Simulation summary

When the 96 O atoms in amorphous InGaZnO₄ with a low mass density of 4.75 g cm⁻³ (pristine, quenched model 7) is calculated with r2SCAN meta-GGA (remark: not checked against measurements; a learned potential made the glass), the average initial-state chemical shift in O 1s binding energy for the 8 atoms coordinated to 2 Ga and 1 Zn, with respect to the mean over all oxygen atoms is 0.22 eV, the initial-state contribution to the oxygen 1s binding-energy shift, averaged over the 3 atoms bonded to 3 Ga and referenced to the average of all oxygen atoms is 0.47 eV, the average initial-state chemical shift in O 1s binding energy for the 4 atoms coordinated to 1 Ga and 2 Zn, with respect to the mean over all oxygen atoms is -0.36 eV, the average initial-state chemical shift in O 1s binding energy for the 12 atoms coordinated to 2 In and 1 Ga, with respect to the mean over all oxygen atoms is -0.17 eV, the average O 1s binding energy of the 7 atoms bound to 2 In, 1 Ga and 1 Zn relative to that of all O atoms (initial-state approximation) is 0.16 eV and the average initial-state chemical shift in O 1s binding energy for the 9 atoms coordinated to 2 In and 1 Zn, with respect to the mean over all oxygen atoms is -0.29 eV. When the 10 O atoms (those within 4 Å of the defect) at interstitial H (charge -1; as H on metal; nearest metals Zn at 1.6 Å, Zn at 1.8 Å, Zn at 1.9 Å, Zn at 3.3 Å and Zn at 3.4 Å) in amorphous Ga-Zn-O with Ga:Zn = 1:5 is calculated with r2SCAN meta-GGA (remark: not checked against measurements; a learned potential made the glass; usually not the lowest form at this charge; without the cell's charged background, about 0.2 eV higher per unit of positive charge), the average initial-state O 1s core-level binding energy shift relative to the same atoms in the defect-free structure is -0.21 eV. We ran r2SCAN meta-GGA on the 12 O atoms (those within 4 Å of the defect) at an O vacancy holding one H (charge -1; as H on metal; the missing O was bonded to 1 Ga and 3 Zn; nearest metals Ga at 1.8 Å, Zn at 1.9 Å, Zn at 2.2 Å, Zn at 2.6 Å and Zn at 3.3 Å) in non-crystalline In–Ga–Zn oxide with [In]:[Ga]:[Zn] = 1:3:6 (remark: not checked against measurements; a learned potential made the glass; metals trap two of the electrons, and in HSE06 such forms are almost never as stable as charge +1; without the cell's charged background, about 0.2 eV higher per unit of positive charge) and found that its average initial-state O 1s core-level binding energy shift relative to the same atoms in the defect-free structure is 0.18 eV. When the 14 O atoms (those within 4 Å of the defect) at an O vacancy holding one H (charge -1; as H on metal; the missing O was bonded to 1 In and 3 Zn; nearest metals Zn at 1.6 Å, Zn at 1.8 Å, In at 2.0 Å, Zn at 2.1 Å and Zn at 3.5 Å) in non-crystalline In–Ga–Zn oxide with [In]:[Ga]:[Zn] = 1:1:4 is calculated with r2SCAN meta-GGA (remark: not checked against measurements; a learned potential made the glass; it may ionize in a larger cell; metals trap two of the electrons, and in HSE06 such forms are almost never as stable as charge +1; without the cell's charged background, about 0.2 eV higher per unit of positive charge), the average initial-state O 1s core-level binding energy shift relative to the same atoms in the defect-free structure is 0.01 eV. We ran PBEsol on HSE06+D3(BJ) geometries on the model's 2 O atoms bonded to three Hf and one H in the amorphous HfO2 in a stack of a-HfO₂-coated MoS₂ monolayer (remark: atoms' shifts narrowly missed their lab check; one small model of the interface) and found that its mean initial-state O 1s BE shift vs. the mean line inside the a-HfO₂ is 0.80 eV, its minimum initial-state O 1s core-level shift relative to the mean line inside the amorphous HfO₂ is 0.52 eV and its highest initial-state O 1s CLS from the average line in the interior of the amorphous HfO₂ is 1.08 eV. We ran r2SCAN meta-GGA on the 11 non-hydroxyl O atoms (those within 4 Å of the defect) at interstitial H (charge -1; as a hydroxyl; nearest metals In at 2.6 Å, In at 2.7 Å, In at 3.0 Å, Zn at 3.0 Å and In at 3.2 Å) in non-crystalline In–Ga–Zn oxide with [In]:[Ga]:[Zn] = 4:2:3 (remark: not checked against measurements; a learned potential made the glass; metals trap two of the electrons, and in HSE06 such forms are almost never as stable as charge +1; without the cell's charged background, about 0.2 eV higher per unit of positive charge) and found that its average initial-state O 1s core-level binding energy shift relative to the same atoms in the defect-free structure is -0.12 eV. We ran r2SCAN meta-GGA on the 13 non-hydroxyl O atoms (those within 4 Å of the defect) at interstitial H (charge +1; as a hydroxyl; nearest metals Ga at 2.3 Å, Zn at 2.6 Å, Ga at 2.9 Å, In at 3.1 Å and Ga at 3.2 Å) in non-crystalline In–Ga–Zn oxide with [In]:[Ga]:[Zn] = 2:2:1 (remark: not checked against measurements; a learned potential made the glass; includes a lasting rearrangement of the glass; without the cell's charged background, about 0.2 eV higher per unit of positive charge) and found that its average initial-state O 1s core-level binding energy shift relative to the same atoms in the defect-free structure is 0.05 eV. We ran r2SCAN meta-GGA on the 12 O atoms (those within 4 Å of the defect) at an O vacancy holding one H (charge -1; as H on metal; the missing O was bonded to 3 In; nearest metals In at 2.1 Å, In at 2.2 Å, In at 2.3 Å, In at 2.6 Å and In at 3.6 Å) in non-crystalline In–Ga–Zn oxide with [In]:[Ga]:[Zn] = 10:1:1 (remark: not checked against measurements; a learned potential made the glass; it may ionize in a larger cell; metals trap two of the electrons, and in HSE06 such forms are almost never as stable as charge +1; without the cell's charged background, about 0.2 eV higher per unit of positive charge) and found that its average initial-state O 1s core-level binding energy shift relative to the same atoms in the defect-free structure is 0.05 eV.